DFT results

r2SCAN ΔSCF on r2SCAN+rVV10 geometries gives a surface Hf atom (bonded to 5 O and N, and to F of the adsorbate; 1.3 Å below the adsorbate-free surface's top heavy atom) beside reacted NF3 (split into F2N (on N) and F (on Hf)) on aminated monoclinic HfO2(001), with 3.8 bridging NH2 and 3.8 bridging OH per nm² (coverage 0.95 per nm²) (remark: its lab check passed, but had no case like this; the surface is metastable, as it has a lower form; other products may be lower; less sure for a transition metal in a compound) a core-level Hf 4f7/2 binding-energy shift (relative to the substrate's own line) of 0.12 eV, an initial-state part of the Hf 4f7/2 shift (relative to the substrate's own line) of -0.08 eV and a final-state (screening) part of the Hf 4f7/2 shift (relative to the substrate's own line) of 0.20 eV.